Computed values

1. zinc-blende GaN in F-43m, cubic: HSE06 (remark: doubtful: it includes the strain energy of another functional's geometry) energy relative to wurtzite 8.84 meV/atom
2. zinc-blende BeS in F-43m: rVV10 energy relative to wurtzite -8.27 meV/atom